Cu interstitial in a-Ta2O5, charge +1, Fermi level at mid-gap, mean over cells' lowest sites
functional: PBEsol on r²SCAN geometries
remark: not checked against measurements; a learned potential made the glass
solution energy (against bulk Cu): 0.29 eV
solution energy (against a free Cu atom): -3.78 eV

interstitial Zn atom in sp²-bonded a-BN, charge 0, mean over cells' lowest sites
functional: DD-PBE0 on r²SCAN geometries
remark: not checked against measurements; the glass is a bond-switching model; the glass settled further in some cells
solution energy (against a free Zn atom): -1.40 eV

interstitial Al in a-SiOₓ with stoichiometry parameter x = 1.5, charge +2, Fermi level at mid-gap, mean over cells' lowest sites
functional: HSE06 on r²SCAN geometries
remark: not checked against measurements; the glass is a bond-switching model; charge or spin leaves the guest in some cells
solution energy (against a free Al atom): 0.39 eV

amorphous phase of HfSiO4, one Ne atom, at one cell's lowest site, centred 3.21 Å from the nearest atom of the undisturbed glass, closest contact Ne to O 3.21 Å
functional: r²SCAN+rVV10
remark: not checked against measurements; a learned potential made the glass
solution energy (from the free gas, negative if bound): -0.16 eV
zero-point correction to the solution energy: 0.01 eV